First-principles data

According to HSE06 on r2SCAN geometries, an In atom (neighbours O at 2.05, 2.06, 2.12, 2.19 and 2.32 Å; nearest metal Ga at 3.19 Å; 4.32 Å from the defect) at an O vacancy (charge +1; the missing O was bonded to 1 In and 2 Ga; nearest metals In at 1.8 Å, Ga at 1.8 Å, Ga at 2.8 Å, Ga at 3.2 Å and Zn at 3.6 Å) in a-InGaZnO4 at a low density of 4.75 g/cm³ (remark: a learned potential made the glass; this form is never the stable one in HSE06) has a s contribution to the local spin moment in the PAW sphere of 0.003 electrons, a p-orbital spin population in the atom's PAW sphere of 0.002 electrons and a d spin density integrated over the atom's PAW sphere of 0.001 electrons.